- (100) slab in vacuum with 8 cation layers cleaved from bulk rock-salt ZnO (space group Fm-3m), 4 adsorbed H2O per face in a 2×2 cell (36 Å²): r²SCAN+rVV10 (remark: not checked against measurements) surface stress along the cell's 6.02 Å edge (positive if tensile) -0.11 N/m, surface stress perpendicular to the cell's 6.02 Å edge (positive if tensile) -0.11 N/m, magnitude of the shear surface stress along the cell's 6.02 Å edge 0.01 N/m